Simulation summary

Compound, Symmetry, Case, Functional, Result
MgYAuGa, F-43m, "+2% uniaxial strain along [110], other dimensions held", r²SCAN+SOC, "mean carrier speed at the Fermi energy 8.566 10⁵ m/s; strain energy per atom 3.034 meV/atom; σ (uniaxial, tension positive) 2.335 GPa"
In₄AlAs₅, "Imm2, orthorhombic", -, r2SCAN, formation enthalpy -0.43 eV per atom